At the r2SCAN+rVV10 level, C6H5ClN2O2 (P-1) shows a ΔH_f of -0.14 eV per atom.
At the r2SCAN+rVV10 level, Rb2NaCaBr5 (Cmc21) shows a ΔH_f of -2.04 eV per atom.
According to r2SCAN+rVV10, C9H20Cl2N2O5Pt (P-1) has a ΔH_f of -0.45 eV per atom.
According to r²SCAN, V12RhPt3 (Pmmm) has a ΔH_f of -0.46 eV per atom.
According to r2SCAN+rVV10, SnTeI6 (C2/m) has a ΔH_f of -0.25 eV per atom.
According to r2SCAN+rVV10, LaInCl4 (Pnma) has a ΔH_f of -2.25 eV per atom.
According to r2SCAN+rVV10, PbSnGeBr6 (P42nm) has a ΔH_f of -0.76 eV per atom.
At the r²SCAN level, Ba2LuTcO6 (Fm-3m) shows a ΔH_f of -2.91 eV per atom.
At the r2SCAN+rVV10 level, NpHIBr (R3m) shows a ΔH_f of -1.39 eV per atom.
At the r²SCAN level, K2TeF6 (P31c) shows a ΔH_f of -2.66 eV per atom.
At the r²SCAN level, Ti2PS (R3m) shows a ΔH_f of -1.36 eV per atom.
According to r²SCAN, La3MgCo8 (R3m) has a ΔH_f of 0.08 eV per atom.
According to r²SCAN, ScOF (Pnma) has a ΔH_f of -4.04 eV per atom.
At the r²SCAN level, Zr3In (Pm-3m) shows a ΔH_f of -0.30 eV per atom.
At the r2SCAN+U+rVV10 level, CsK2VCl6 (R3) shows a ΔH_f of -1.93 eV per atom.
According to r²SCAN, Fe25Si9 (P-3) has a ΔH_f of -0.17 eV per atom.
According to r²SCAN, NiRh2Zn (P4/mmm) has a ΔH_f of -0.17 eV per atom.
At the r²SCAN level, LaMgPtAl (Cmc21) shows a ΔH_f of -0.87 eV per atom.
At the r2SCAN+rVV10 level, Ba6As2PTe (P21/c) shows a ΔH_f of -1.31 eV per atom.
According to r²SCAN, ScZrAu2 (P4/mmm) has a ΔH_f of -0.69 eV per atom.
According to r²SCAN, Y2Ni2Zn (C2/c) has a ΔH_f of -0.42 eV per atom.
According to r2SCAN+rVV10, RbSrNpCl6 (P-31c) has a ΔH_f of -2.54 eV per atom.
According to r²SCAN, Mo3Ru2N (P4132) has a ΔH_f of -0.17 eV per atom.
According to r2SCAN+rVV10, K3La2PrS6 (C2/m) has a ΔH_f of -2.18 eV per atom.
According to r²SCAN, Y2Au3Zn (Fmmm) has a ΔH_f of -0.80 eV per atom.
At the r²SCAN level, K2Pb4Si8O21 (P-1) shows a ΔH_f of -2.59 eV per atom.
At the r²SCAN level, In3Sn2 (R-3m) shows a ΔH_f of 0.10 eV per atom.
At the r²SCAN level, CuAg2Au5 (I4/mmm) shows a ΔH_f of -0.05 eV per atom.
At the r²SCAN level, ScFe2Al10 (Cmcm) shows a ΔH_f of -0.27 eV per atom.
At the r²SCAN level, Ti3Pt4Cu (Pmma) shows a ΔH_f of -0.87 eV per atom.
At the r²SCAN level, Tl3IrF6 (Immm) shows a ΔH_f of -1.81 eV per atom.
According to r²SCAN, YPtZn11 (C2/m) has a ΔH_f of -0.31 eV per atom.